formula	symmetry	functional	result
LiIn4Cl5	I4/m, No. 87	r2SCAN+rVV10	hole effective mass m_h* in the (001) plane 1.6 m_0; hole effective mass along the c axis 2.1 m_0
Ba2PoO5	C2/c, No. 15	r2SCAN	hole mass 3° off the c-axis 2.6 m_0; m_h* (3° from a*) 7.1 m_0; b-axis hole effective mass 7.3 m_0
Li8RhO6	R-3, No. 148	r2SCAN	hole effective mass m_h* in the (001) plane 5.6 m_0; hole effective mass along the c axis 3.2 m_0
Li2PaPuO6	R-3	r2SCAN	hole effective mass m_h* in the (001) plane 6.1 m_0; hole effective mass along the c axis 4.1 m_0
Rb3Na2CuP2	P6_3/mmc, No. 194	r2SCAN+rVV10	hole effective mass m_h* in the (001) plane 3.5 m_0; hole effective mass along the c axis 1.4 m_0
CuTaPS5	P-1, No. 2	r2SCAN+rVV10	m_h* (12° from b) 1.4 m_0; effective hole mass parallel to a 3.1 m_0
SrAl2Se4	Cccm, No. 66	r2SCAN+rVV10	b-axis hole effective mass 0.51 m_0; hole effective mass along the c axis 1.2 m_0; effective hole mass parallel to a 1.3 m_0
RbHoCdBr6	P-31c, No. 163	r2SCAN+rVV10	hole effective mass m_h* in the (001) plane 4.8 m_0; hole effective mass along the c axis 27 m_0
Pb4SnSe5	R-3m, No. 166	r2SCAN+rVV10	hole effective mass m_h* in the (001) plane 0.13 m_0; hole effective mass along the c axis 0.12 m_0
EuYbI4	P2/m, No. 10	r2SCAN+rVV10	b-axis hole effective mass 29 m_0
La2Se3	P-3m1, No. 164	r2SCAN+rVV10	hole effective mass m_h* in the (001) plane 0.57 m_0; hole effective mass along the c axis 0.38 m_0
SrCa3S4	Cmmm, No. 65	r2SCAN	hole effective mass along the c axis 0.88 m_0; effective hole mass parallel to a 0.90 m_0; b-axis hole effective mass 0.93 m_0
K3Tl3NiBr8	R-3m, No. 166	r2SCAN+U+rVV10	hole effective mass m_h* in the (001) plane 2.2 m_0; hole effective mass along the c axis 0.56 m_0
EuReH9	P6_3/mmc, No. 194	r2SCAN	hole effective mass m_h* in the (001) plane 20 m_0; hole effective mass along the c axis 18 m_0
Rb4CeO4	P-1	r2SCAN	valence-band hole effective mass at an angle of 4° to a 3.8 m_0; m_h* (24° from b*) 12 m_0; effective mass of holes at an angle of 10° to [01−1] 27 m_0
TlFe2Cl6	C2, No. 5	r2SCAN+U+rVV10	hole effective mass along the c axis 6.3 m_0